Simulation summary

TaRuRhGa (F-43m) / DFT-r2SCAN / frequency of the lowest Γ-point optical mode (negative values denote imaginary frequencies): 150.2 cm⁻¹
tetragonal ordered Hg₀.₈Cd₀.₂S (I4̄m2) / DFT-r2SCAN / frequency of the lowest Γ-point optical mode (negative values denote imaginary frequencies): 19.37 cm⁻¹
Ti3Pt (Pm-3n) / MEAM (force field) / frequency of the lowest Γ-point optical mode (negative values denote imaginary frequencies): 106.4 cm⁻¹
monoclinic ordered Ba₁.₅Sr₀.₅Ag₂Se₃ (Cm), under biaxial strain of -1.5% in the (100) plane, other dimensions fixed / PET-OMat-S (machine-learned potential) / frequency of the lowest Γ-point optical mode (negative values denote imaginary frequencies): 37.25 cm⁻¹